First-principles data

Q: What does MACE-MPA-0 (machine-learned potential) give for a neutral C vacancy defect (site 3 of 4) in Ti5V3C4 (space group Cm) (36-atom cell, from the pure elements)?
A: The E_f is 2.38 eV.

Q: What does r²SCAN give for Cd3Al2GaAs3Se3 (space group Cm)?
A: The average electron effective mass is 0.10 mₑ.

Q: What does OFR2 give for a neutral Sn vacancy defect (site 3 of 4) in Y3Sn7 (space group Cmmm) (30-atom cell)?
A: The average DOS within approximately ±0.4 eV of the Fermi level is 0.406 states/eV per atom.

Task: estimate the HSE result for the (100) surface of BiMnO3 (space group Pnma) (8.4 Å film).
Answer: magnetic moment 0.80 μB per atom

Task: estimate the GGA-PBEsol result for the (100) surface of Zn5SSe2Te2 (space group I-4m2) (8.2 Å film).
Answer: calculated energy band gap 1.53 eV

Task: estimate the GGA-PBEsol result for a vanadium substitutional on Ti (8-fold site) in Mn5Si3-type Ti5Si3 (1 in 30).
Answer: average DOS within approximately ±0.4 eV of the Fermi level 0.692 states/eV per atom

Q: What does MACE-MPA-0 (machine-learned potential) give for Be3HgMg2Te6 (space group Cm)?
A: The volume is 28.7 Å3/atom.

Task: estimate the r2SCAN+D3(BJ) result for VTe4 (space group P4/nbm).
Answer: magnetic moment 0.24 μB per atom